gaseous MnCp(CO)(PF3)⁺, quartet, cation of: carbonyl(cyclopentadienyl)(trifluorophosphine)manganese by ωB97X-D3(BJ) (remark: a ground state's spin is unsure) → Hirshfeld spin population on the carbonyl ligand 0.04, Hirshfeld spin population of the PF3 ligand 0.04